Simulation summary

Cs2PuBr3Cl3 in P1 by PBEsol (remark: doubtful: the gap is so narrow that the bands may be inverted) -> average electron effective mass 2.80 mₑ